Simulation summary

* a free-standing (111) film of 2 cation layers cut from non-polar orthorhombic (Pbcn) Hf0.5Zr0.5O2, indexed on a 4.9 × 5.7 × 5.2 Å cell, Hf and Zr in alternate planes, bare: one-shot HSE06 on r²SCAN+rVV10 orbitals and geometries (remark: not checked against measurements; the film left that phase as it relaxed, and what it became depends on the search; the k-mesh can miss a band edge) IP (average of both sides) 7.94 eV, average electron affinity (EA) of the top and bottom surfaces 2.16 eV, calculated E_g (counting any surface states) 5.78 eV
* a free-standing (100) film of 3 cation layers cut from polar orthorhombic (Pca21) HfO2, polar axis c, bare: r²SCAN+rVV10 (remark: not checked against measurements; it may have no barrier to the lower form; only metastable; the k-mesh can miss a band edge) IP (average of both sides) 6.91 eV, average electron affinity (EA) of the top and bottom surfaces 3.25 eV, calculated E_g (counting any surface states) 3.65 eV
* (10-10) slab in vacuum with 3 cation layers cleaved from bulk wurtzite GaN (space group P6_3mc), no adsorbates: r²SCAN+rVV10 (remark: not checked against measurements; the k-mesh can miss a band edge) IP (average of both sides) 5.89 eV, average electron affinity (EA) of the top and bottom surfaces 3.98 eV, calculated E_g (counting any surface states) 1.92 eV
* free-standing (001) slab of polar orthorhombic (Pca21) ZrO₂ with 6 cation layers, polar c axis, 27 Å² surface cell with 1 H₂O adsorbed per face and 1 H⁺ moved from the P+ face to the P− face: HSE06 on r²SCAN+rVV10 geometries (remark: this method missed its lab check; sensitive to the arrangement of H; the k-mesh can miss a band edge) ionization energy from the bulk VBM at the positive polar surface 7.52 eV, ionization energy (IE) from the bulk VBM at the face with negative polarization charge 6.51 eV
* a free-standing (001) film of 6 cation layers cut from polar orthorhombic (Pca21) HfO2, polar axis c, 1×2 cell, with 2 × (OH⁻ added on the positive face and H⁺ added on the negative face), doped with 1 Si for Hf per 52 Å² cell, dopants in the outermost cation layer at the polarization's negative face: r²SCAN+rVV10 (remark: not checked against measurements; includes a lasting rearrangement of the host; sensitive to the arrangement of H; the k-mesh can miss a band edge) surface ionization energy at the positive end of the polarization 6.83 eV, ionization potential (IP) of the negative polar face 7.23 eV, EA (positive polar face) 2.45 eV, electron affinity of the negative polar surface 2.85 eV, calculated E_g (counting any surface states) 4.38 eV
* unsupported (100) nanosheet of 6 cation layers taken from the θ polymorph of Al₂O₃ (C2/m), +2% biaxially strained bare slab, indexed to a 11.8 × 2.9 × 5.6 Å cell: HSE06 on r²SCAN+rVV10 geometries (remark: not checked against measurements; the k-mesh can miss a band edge) IP (average of both sides) 7.80 eV, average electron affinity (EA) of the top and bottom surfaces 1.87 eV, calculated E_g (counting any surface states) 5.92 eV